DFT results

r2SCAN meta-GGA gives K8In11 in R-3c, rhombohedral a K 3p electron count per atom (filled states) of 6.0, a K 3p-band center vs. E_F (occupied states) of -15.90 eV, an In 5s electron count per atom (filled states) of 1.3, an In 5s-band center vs. E_F (occupied states) of -5.09 eV, an In 5p electron count per atom (filled states) of 2.1 and an In 5p-band center vs. E_F (occupied states) of -2.43 eV.

r2SCAN meta-GGA gives La3Cu2Ga9 in Immm, orthorhombic a La 5d electron count per atom (filled states) of 2.3, a La 5d-band center vs. E_F (occupied states) of -2.53 eV, a La 4f electron count per atom (filled states) of 0.2, a La 4f-band center vs. E_F (occupied states) of -1.82 eV, a Cu 3d electron count per atom (filled states) of 9.7 and a Cu 3d-band center vs. E_F (occupied states) of -3.31 eV.